{"formula": "LaCoPO", "sg": "P4/nmm", "case": "(100) surface, 9.7 Å film", "xc": "vdW-DF-C09", "work function [eV]": 3.50}
{"formula": "SnPtO4", "sg": "Cmmm, no. 65", "case": "(100) facet, t_film = 9.8 Å", "xc": "r2SCAN", "mean distance to the nearest neighbour [Å]": 1.994, "distance between the film's outermost nuclei [Å]": 9.144}